DFT results

crystal; space group; case; theory; remark; result
MgTi; P4/nmm; (101) surface, 13.7 Å film; SCAN+rVV10; -; density of states N(E) averaged over approximately E_F ± 0.2 eV 0.712 states/eV per atom
MoV; -; (001) thin film, parent-cubic {100} orientation, thickness of about 12 Å, with replacement of the outermost molybdenum by rhenium; DFT (r2SCAN); -; density of states N(E) averaged over approximately E_F ± 0.2 eV 1.004 states/eV per atom
SnVTiS6; R3, No. 146; two-dimensional structure, 2 layers thick; rev-vdW-DF2; -; density of states N(E) averaged over approximately E_F ± 0.2 eV 0.306 states/eV per atom
In4MgCa3; P4/mmm, No. 123; -; HSEsol; -; density of states N(E) averaged over approximately E_F ± 0.2 eV 0.308 states/eV per atom
Y3Ge2; P4/mbm, No. 127; -; GAM; -; density of states N(E) averaged over approximately E_F ± 0.2 eV 0.985 states/eV per atom
Ir; -; (311)-oriented surface, d_slab = 10.4 Å; DFT (r2SCAN); -; density of states N(E) averaged over approximately E_F ± 0.2 eV 1.083 states/eV per atom
MgCu3Zn2; P63/mmc; (10-10) surface, 3.6 Å film; HSE03; doubtful; density of states N(E) averaged over approximately E_F ± 0.2 eV 0.283 states/eV per atom
AlNi4Fe; C2/m, No. 12; -; DFT (r2SCAN); -; "density of states N(E) averaged over approximately E_F ± 0.2 eV 0.685 states/eV per atom; spin polarisation near the Fermi level -41.63 %; maximum local spin moment 3.004 μB"